DFT results

An interstitial yttrium atom in diamond cubic elemental silicon in Fd-3m (charge +1, spin 1, about C3v symmetry, nucleus: Si with 4 Si at 2.31 to 2.55 Å and 1 Y at 2.57 Å, 2.57 Å from the atom with the most spin, mean of 3 alike) was studied in DD-PBE0 on HSE06 geometries (remark: the ground state is unsure; the isotropic part lacks core polarization), where its ²⁹Si isotropic hyperfine coupling constant equals -36.8 MHz and its anisotropic HF interaction constant b for ²⁹Si (defined by A∥ = a + 2b) equals -1.31 MHz.

Manganese on the silicon site in 4H-carborundum in P63mc (4H polytype, charge -1, spin 2, on the quasi-cubic site of Si, about Cs symmetry, nucleus: Si with 4 C at 1.83 to 1.90 Å, 3.09 Å from the atom with the most spin, mean of 2 alike, the higher in isotropic coupling's size of 2 such) was studied in DD-PBE0 on HSE06 geometries (remark: the isotropic part lacks core polarization), where its ²⁹Si isotropic hyperfine coupling constant equals -8.74 MHz and its anisotropic HF interaction constant b for ²⁹Si (defined by A∥ = a + 2b) equals -0.64 MHz.